First-principles data

Task: estimate the DFT (r2SCAN) result for Pb4SnSe2STe2 (space group Amm2) (remark: doubtful: the cell and its end members may not have kept one structure).
Answer: energy of mixing from Pb4SnSe3Te2 and Pb4SnS3Te2 in the I4mm structure 4.472 meV/atom